clean Si(001)-(2×1) surface, band of the symmetric Si-H stretch of SiH2 bonded to Si (one mode per cell) at the reacting site after the step Si2H6(g) → Si2H5* + H* (at the two atoms of one dimer (bare Si and bare Ge)), 2.4 nm² cell by DFT (PBEsol) (remark: the product may have lower forms) → wave number (harmonic) 2081 1/cm
low-cristobalite SiO2(101) (single-silanol coverage: 4.9 nm⁻²), band of the antisymmetric C-H stretch of CH3 bonded to N (the highest in wavenumber of 3 such; one mode per cell) at the reacting site after the step O-H* + Mo(NtBu)2(NMe2)2 → O-Mo(NtBu)2(NMe2)* + HNMe2, 1.6 nm² cell by rev-vdW-DF2 (remark: such values missed their lab check in r2SCAN+rVV10; the product may have lower forms) → wave number (harmonic) 3042 1/cm
β-Si3N4(10-10) with 4.5 NH2 and 4.5 NH per nm², band of the antisymmetric N-H stretch of hydrogen-bonded NH2 bonded to Si (6 modes per cell), 1.3 nm² cell by rev-vdW-DF2 (remark: such values missed their lab check in r2SCAN+rVV10) → intensity-weighted harmonic frequency ΣI_iω_i/ΣI_i 3420 1/cm